## AuGaSe$_{2}$ (No. 84), As-on-Se substitution, 1 of 16 replaced
r2SCAN meta-GGA results
total magnetization of the cell: 1 μB
largest local magnetic moment (spin contribution): 0.309 μB

## CaInClBr2 (Cmcm), neutral Br vacancy, 30-atom cell
DFT-LDA results
total magnetization of the cell: 0.999 μB
largest local magnetic moment (spin contribution): 0.098 μB

## Ca$_{3}$FeO (No. 221)
DFT (PBEsol) results
DOS near E$_{F}$ (about ±0.4 eV): 1.290 states/eV per atom
spin polarization near the Fermi level: -61.66 %
G$_{VRH}$: 28.38 GPa
Young's modulus E in the Hill approximation: 71.42 GPa
elastic stiffness coefficient c$_{11}$: 77.91 GPa
elastic stiffness coefficient c$_{12}$: 34.94 GPa

## Ta$_{3}$Ag$_{2}$ (No. 139), (1 1 0) facet, t$_{film}$ = 4.7 Å
DFT (PBEsol) results
remark: doubtful
DOS near E$_{F}$ (about ±0.2 eV): 0.745 states/eV per atom